Calculated properties

According to r²SCAN-L, VNbZr₂C₂N₂ [Pmm2, No. 25] (1/1 SL) has a density of states within about 0.4 eV of the Fermi level of 0.423 states/eV per atom.
According to OFR2, LaNbVSi2C [P4/mmm] (1 + 1 superlattice) has a density of states within about 0.4 eV of the Fermi level of 0.601 states/eV per atom.
According to vdW-DF-C09, AgPtIr₂Mo₄ [Pmm2, No. 25] has a density of states within about 0.4 eV of the Fermi level of 0.616 states/eV per atom.
According to MACE-MPA-0 (machine-learned potential), Al₂Cu₄NbTi [P4/mmm, No. 123] (1/1 SL) has a formation energy of -0.17 eV/atom.
According to PET-OMat-S (machine-learned potential), MoCs₂I₆ [P3̄m1, No. 164] has a formation energy of -0.93 eV/atom.
According to AM05, Y2PdPb [P21/m] (remark: doubtful: it includes the strain energy of another functional's geometry) has a formation energy of -0.71 eV/atom.
At the r2SCAN level, GaAu₃Te₂Se₂ [Cm, No. 8] (2/2 SL) shows a formation energy of -0.13 eV/atom.
According to LDA, an ultrathin sheet of Co₂AsTe₂ has a work function of 4.81 eV.